Calculated properties

Task: estimate the r2SCAN meta-GGA result for TaRhCuNi$_{3}$ in R3m.
Answer: compression modulus 247 GPa

Task: estimate the PET-OMat-S (machine-learned potential) result for Fe$_{3}$Co$_{4}$PdB$_{8}$ in P1.
Answer: compression modulus 270 GPa

Task: estimate the PET-MAD-S 1.6 (machine-learned potential) result for Ta2MoO6 in P42/mnm.
Answer: compression modulus 233 GPa

Q: What does rVV10 give for ScTaO4 in P2/m?
A: The compression modulus is 69 GPa.

Task: estimate the HSE06 hybrid DFT result for CsCuF3 in I4/mcm.
Answer: compression modulus 29 GPa

Task: estimate the MACE-MPA-0 (machine-learned potential) result for Hf$_{3}$Cr$_{3}$AsP$_{2}$ in P-62m.
Answer: compression modulus 174 GPa

Task: estimate the PET-OMAD-S (machine-learned potential) result for YIrZn in Cmcm.
Answer: compression modulus 120 GPa

Q: What does HSE06 hybrid DFT give for WNi$_{3}$ in Pm-3n?
A: The compression modulus is 271 GPa.